Computed values

B3LYP-D4/C-PCM gives the second intermediate in the aqueous cleavage of the Si-N bond of Si(OSiH3)2(NH2)-NHSiH3 (a cluster model of silicon oxynitride) by F⁻ (3 further explicit waters, etchant at 1 mol/L, associative path; at this point: adduct) an internuclear distance of the scissile Si–N bond to the leaving group of 1.719 angstrom, a d(Si–F) of the new bond of 1.749 angstrom and an angle of the new bond relative to the bond to the leaving group of 90 deg. ωB97X-D3(BJ) predicts that the TS of the ligand exchange SiH3N(CH3)2(g) + SiH2Cl2(g) → SiH3Cl(g) + SiH2ClN(CH3)2(g) (on the singlet potential energy surface) has a forming Si–N bond length of 1.84 angstrom and a Mayer bond order of the forming Si-N bond of 0.80. ωB97X-D3(BJ) gives gaseous Si(NH2)(OMe)2 (name: amidodimethoxosilicon) a Si–N interatomic distance of 1.721 angstrom, a distance between the central Si atom and a coordinating O atom of 1.651 angstrom, a smallest angle subtended at silicon by its nitrogen and oxygen neighbours of 103 deg, a widest angle at silicon between Si–N and Si–O bonds of 110 deg and a ∠O–Si–O of 112 deg. B3LYP-D4/C-PCM gives the seventh transition state in the aqueous cleavage of the Si-N bond of Si(NH2)2F-N(SiH3)2 (a cluster model of silicon nitride) by water (helped by H3PO4) (3 further explicit waters, etchant at 1 mol/L, associative path; at this point: Si-N breaks) an internuclear distance of the scissile Si–N bond to the leaving group of 2.701 angstrom and a magnitude of the imaginary frequency ν‡ of 75 cm⁻¹. ωB97X-D3(BJ) predicts that the transition state of the gas-phase reaction Zr(N(CH3)2)4 + cyclo[NHSiH2NHSiH2] → Zr(NHSiH2NHSiH2N(CH3)2)(N(CH3)2)3 (singlet path, step 2 of 2; second reactant: a molecular model of a silazane ring of two Si; surface modeled: silicon nitride) has a separation of the silicon and nitrogen atoms between which the reaction forms a bond of 1.97 angstrom and a Mayer bond order of the Si–N bond formed in the reaction of 0.61. B3LYP-D4/C-PCM predicts that transition state 1 of the Si(OH)3-N(CH3)2 + OH⁻ reaction in water (Si–N scission, cluster model of SiCN) (3 further explicit waters, etchant at 1 mol/L, associative path; at this point: Si-O forms and 2 H transfers) has an internuclear distance of the scissile Si–N bond to the leaving group of 1.973 angstrom, a magnitude of the imaginary frequency ν‡ of 195 cm⁻¹, a forming Si–O bond distance of 2.111 angstrom and an angle between the incoming and leaving groups at the reaction center of 172 deg. B3LYP-D4/C-PCM gives the fourth transition state in the aqueous cleavage of the Si-N bond of Si(NH2)2F-NH2 (a cluster model of silicon nitride) by acid hydrolysis with H3O⁺ (3 further explicit waters, etchant at 1 mol/L, associative path; at this point: Si-O forms) (remark: the vibrations don't confirm a saddle) an internuclear distance of the scissile Si–N bond to the leaving group of 1.938 angstrom, a magnitude of the imaginary frequency ν‡ of 29 cm⁻¹, a forming Si–O bond distance of 2.226 angstrom and an angle between the incoming and leaving groups at the reaction center of 81 deg. B3LYP-D4/C-PCM gives the second transition state in the aqueous cleavage of the Si-N bond of Si(NHSiH3)2F-NHSiH3 (a cluster model of silicon nitride) by water (helped by H2PO4⁻) (3 further explicit waters, etchant at 1 mol/L, associative path; at this point: H transfer) an internuclear distance of the scissile Si–N bond to the leaving group of 1.770 angstrom and a magnitude of the imaginary frequency ν‡ of 127 cm⁻¹. B3LYP-D4/C-PCM predicts that the third transition state in the aqueous cleavage of the Si-N bond of Si(NH2)2F-NHSiH3 (a cluster model of silicon nitride) by water (no further explicit waters, etchant at 1 mol/L, associative path; at this point: Si-N breaks) has an internuclear distance of the scissile Si–N bond to the leaving group of 2.454 angstrom and a magnitude of the imaginary frequency ν‡ of 133 cm⁻¹. B3LYP-D4/C-PCM predicts that the second intermediate in the aqueous cleavage of the Si-N bond of SiCl(OH)2-NHSiH3 (a cluster model of nitride with leftover Cl) by H3PO4 (3 further explicit waters, etchant at 1 mol/L, associative path; at this point: adduct) has an internuclear distance of the scissile Si–N bond to the leaving group of 1.959 angstrom. B3LYP-D4/C-PCM gives the first transition state in the aqueous cleavage of the Si-N bond of Si(SiH3)(NH2)2-NHSiH3 (a cluster model of silicon-rich nitride) by water (3 further explicit waters, in pure water, associative path; at this point: Si-O forms) an internuclear distance of the scissile Si–N bond to the leaving group of 1.715 angstrom, a magnitude of the imaginary frequency ν‡ of 43 cm⁻¹, a forming Si–O bond distance of 2.667 angstrom and an angle between the incoming and leaving groups at the reaction center of 78 deg. B3LYP-D4/C-PCM gives the second transition state in the aqueous cleavage of the Si-N bond of Si(NH2)2F-NHSiH3 (a cluster model of silicon nitride) by acid hydrolysis with H3O⁺ (3 further explicit waters, etchant at 1 mol/L, associative path; at this point: H transfer) an internuclear distance of the scissile Si–N bond to the leaving group of 1.752 angstrom and a magnitude of the imaginary frequency ν‡ of 478 cm⁻¹. B3LYP-D4/C-PCM predicts that the third transition state in the aqueous cleavage of the Si-N bond of Si(NH2)2F-N(SiH3)2 (a cluster model of silicon nitride) by water (helped by H3PO4) (3 further explicit waters, etchant at 1 mol/L, associative path; at this point: H transfer) has an internuclear distance of the scissile Si–N bond to the leaving group of 1.739 angstrom and a magnitude of the imaginary frequency ν‡ of 182 cm⁻¹. B3LYP-D4/C-PCM predicts that the second transition state in the aqueous cleavage of the Si-N bond of Si(SiH3)(NH2)2-NHSiH3 (a cluster model of silicon-rich nitride) by water (helped by H3PO4) (3 further explicit waters, etchant at 1 mol/L, associative path; at this point: 2 H transfers) has an internuclear distance of the scissile Si–N bond to the leaving group of 1.723 angstrom and a magnitude of the imaginary frequency ν‡ of 915 cm⁻¹. B3LYP-D4/C-PCM gives the second intermediate in the aqueous cleavage of the Si-N bond of Si(OH)3-NHSiH3 (a cluster model of silicon nitride) by water (helped by H2PO4⁻) (3 further explicit waters, etchant at 1 mol/L, associative path; at this point: adduct) an internuclear distance of the scissile Si–N bond to the leaving group of 2.038 angstrom. B3LYP-D4/C-PCM gives the third intermediate in the aqueous cleavage of the Si-N bond of Si(NH2)(OH)2-N(SiH3)2 (a cluster model of silicon nitride) by water (helped by H3PO4) (3 further explicit waters, etchant at 1 mol/L, associative path; at this point: adduct) an internuclear distance of the scissile Si–N bond to the leaving group of 2.016 angstrom. B3LYP-D4/C-PCM gives the third transition state for Si–N bond breaking in aqueous silicon nitride etching by H2O with the aid of H3PO4 (cluster model Si(NH2)3-N(SiH3)2) (3 further explicit waters, etchant at 1 mol/L, associative path; at this point: H transfer) an internuclear distance of the scissile Si–N bond to the leaving group of 1.745 angstrom and a magnitude of the imaginary frequency ν‡ of 954 cm⁻¹. B3LYP-D4/C-PCM predicts that the first intermediate in the aqueous cleavage of the Si-N bond of Si(NH2)3-N(SiH3)2 (a cluster model of silicon nitride) by NH2OH (by its O) (3 further explicit waters, etchant at 1 mol/L, associative path; at this point: adduct) has an internuclear distance of the scissile Si–N bond to the leaving group of 1.770 angstrom, a d(Si–O) of the new bond of 1.776 angstrom and an angle of the new bond relative to the bond to the leaving group of 92 deg. B3LYP-D4/C-PCM predicts that the intermediate in the aqueous cleavage of the Si-N bond of Si(NH2)2(OH)-N(SiH3)2 (a cluster model of silicon nitride) by F⁻ (3 further explicit waters, etchant at 1 mol/L, associative path; at this point: adduct) has an internuclear distance of the scissile Si–N bond to the leaving group of 1.780 angstrom, a d(Si–F) of the new bond of 1.817 angstrom and an angle of the new bond relative to the bond to the leaving group of 88 deg. ωB97X-D3(BJ) predicts that the transition state of the gas-phase silylation Si(CH3)3(N(CH3)2) + Si2H6 → CH3Si(CH3)2SiH3 + SiH3N(CH3)2 (singlet path) has a forming Si–N bond length of 1.80 angstrom and a Mayer bond order of the forming Si-N bond of 0.84. B3LYP-D4/C-PCM gives the third transition state in the aqueous cleavage of the Si-N bond of Si(NHSiH3)2F-NHSiH3 (a cluster model of silicon nitride) by HF with acetic acid (3 further explicit waters, etchant at 1 mol/L, its parts already together, associative path; at this point: Si-N breaks) an internuclear distance of the scissile Si–N bond to the leaving group of 3.326 angstrom and a magnitude of the imaginary frequency ν‡ of 39 cm⁻¹. B3LYP-D4/C-PCM gives the intermediate in the aqueous cleavage of the Si-N bond of Si(NH2)2F-N(SiH3)2 (a cluster model of silicon nitride) by OH⁻ (3 further explicit waters, etchant at 1 mol/L, associative path; at this point: adduct) an internuclear distance of the scissile Si–N bond to the leaving group of 1.782 angstrom, a d(Si–O) of the new bond of 1.784 angstrom and an angle of the new bond relative to the bond to the leaving group of 94 deg. ωB97X-D3(BJ) gives the gas-phase reaction Si(CH3)2(N(CH3)2)2 + cyclo[OSiH2OSiH2OSiH2] → Si(CH3)2(N(CH3)2)(OSiH2OSiH2OSiH2N(CH3)2) (second reactant: a molecular model of a siloxane ring of three Si; surface modeled: silica) a d(Si–N) of the broken bond in the product of 4.79 angstrom and a Si–N Mayer bond order in the product (broken bond) of 0.00. B3LYP-D4/C-PCM predicts that the second intermediate in the aqueous cleavage of the Si-N bond of SiF3-NH2 (a cluster model of silicon nitride) by OH⁻ (3 further explicit waters, etchant at 1 mol/L, associative path; at this point: adduct) has an internuclear distance of the scissile Si–N bond to the leaving group of 1.734 angstrom, a d(Si–O) of the new bond of 1.683 angstrom and an angle of the new bond relative to the bond to the leaving group of 123 deg. B3LYP-D4/C-PCM predicts that the fourth transition state in the aqueous cleavage of the Si-N bond of Si(NH2)3-NHSiF3 (a cluster model of silicon nitride) by HF with H3O⁺ (3 further explicit waters, etchant at 1 mol/L, its parts already together, associative path; at this point: Si-F forms) has an internuclear distance of the scissile Si–N bond to the leaving group of 1.741 angstrom, a magnitude of the imaginary frequency ν‡ of 121 cm⁻¹, a forming Si–F bond distance of 2.643 angstrom and an angle between the incoming and leaving groups at the reaction center of 176 deg. B3LYP-D4/C-PCM gives the silicon nitride cluster model Si(NH2)3-NHSiH3 in the second intermediate state of its Si–N bond-breaking reaction with aqueous OH⁻ (3 further explicit waters, etchant at 1 mol/L, associative path; at this point: adduct) an internuclear distance of the scissile Si–N bond to the leaving group of 2.163 angstrom, a d(Si–O) of the new bond of 1.743 angstrom and an angle of the new bond relative to the bond to the leaving group of 179 deg. B3LYP-D4/C-PCM gives the first transition state in the aqueous cleavage of the Si-N bond of Si(NHSiH3)(OSiH3)(OH)-NHSiH3 (a cluster model of silicon oxynitride) by H3PO4 (3 further explicit waters, etchant at 1 mol/L, associative path; at this point: Si-O forms) an internuclear distance of the scissile Si–N bond to the leaving group of 1.840 angstrom, a magnitude of the imaginary frequency ν‡ of 45 cm⁻¹, a forming Si–O bond distance of 2.462 angstrom and an angle between the incoming and leaving groups at the reaction center of 73 deg. B3LYP-D4/C-PCM gives the fourth transition state in the aqueous cleavage of the Si-N bond of Si(NH2)2F-NHSiH3 (a cluster model of silicon nitride) by water (4 further explicit waters, in pure water, associative path; at this point: H transfer) an internuclear distance of the scissile Si–N bond to the leaving group of 1.827 angstrom and a magnitude of the imaginary frequency ν‡ of 447 cm⁻¹. B3LYP-D4/C-PCM predicts that the fourth intermediate in the aqueous cleavage of the Si-N bond of Si(NH2)3-NHSiH3 (a cluster model of silicon nitride) by water (helped by H2SO4) (3 further explicit waters, etchant at 1 mol/L, its parts already together, associative path; at this point: adduct) has an internuclear distance of the scissile Si–N bond to the leaving group of 1.773 angstrom. B3LYP-D4/C-PCM gives transition state 3 in the aqueous-phase Si–N scission of the SiBN model cluster Si(NH2)3-NHBH2 by HF (3 further explicit waters, etchant at 1 mol/L, associative path; at this point: Si-N breaks and 2 H transfers) an internuclear distance of the scissile Si–N bond to the leaving group of 2.014 angstrom and a magnitude of the imaginary frequency ν‡ of 582 cm⁻¹. ωB97X-D3(BJ) gives the transition state of the gas-phase protolysis Si(CH3)3(N(CH3)2) + HI → SiI(CH3)3 + HN(CH3)2 (singlet path, step 2 of 2) a distance between the Si and N atoms whose bond is broken in the reaction of 2.09 angstrom, a Si–N Mayer BO (bond cleaved in the reaction) of 0.58, a distance between the H and I atoms whose bond is broken in the reaction of 2.47 angstrom, a H–I Mayer BO (bond cleaved in the reaction) of 0.09, a separation of the silicon and iodine atoms between which the reaction forms a bond of 2.78 angstrom and a Mayer bond order of the Si–I bond formed in the reaction of 0.68. B3LYP-D4/C-PCM gives the intermediate in the aqueous cleavage of the Si-N bond of Si(NHSiH3)3-NH2 (a cluster model of silicon nitride) by H2F3⁻ (3 further explicit waters, etchant at 1 mol/L, associative path; at this point: adduct) an internuclear distance of the scissile Si–N bond to the leaving group of 1.980 angstrom, a d(Si–F) of the new bond of 1.749 angstrom and an angle of the new bond relative to the bond to the leaving group of 180 deg.